FrPbCO3F (P-6m2), neutral interstitial F, 28-atom cell by HSE06 => computed HOMO-LUMO energy gap ΔE_HL 0.000 eV
scandium thiophosphate, Pb substitutional on Sc in a sheet, 1 in 6 by LDA (remark: doubtful: it includes the strain energy of another functional's geometry) => substitution energy 5.12 eV
AgAuS2(010) slab (C2/m), 5.4 Å film by SevenNet-0 (machine-learned potential) => surface energy 0.73 J/m2
SnGe4SSe4(11-20) slab (R3m), 7.9 Å film by HLE16 => VBM depth below vacuum 6.04 eV